{"formula": "CdI2-type GeI2", "sg": "P-3m1", "case": "+1.5% biaxial strain in the (0001) plane, other dimensions held", "xc": "LDA", "lowest zone-centre optic mode frequency (negative when imaginary) [cm^-1]": 80.70}
{"formula": "Hg-La-Cd compound Hg₄LaCd", "sg": "P4/mmm", "case": "in the Mg₄LaCd lattice", "xc": "r2SCAN", "lowest zone-centre optic mode frequency (negative when imaginary) [cm^-1]": 27.80}
{"formula": "Zr-Al compound Zr₂Al", "sg": "I4/mcm", "xc": "HISS", "lowest zone-centre optic mode frequency (negative when imaginary) [cm^-1]": 120.5}
{"formula": "radium aluminum hydride RaAl₂H₆", "sg": "R3m", "xc": "PBEsol", "lowest zone-centre optic mode frequency (negative when imaginary) [cm^-1]": -340.9, "ε∞ (isotropic average)": 4.512, "isotropically averaged refractive index n(λ → ∞)": 2.124, "signed birefringence (nε − nω)": -0.021}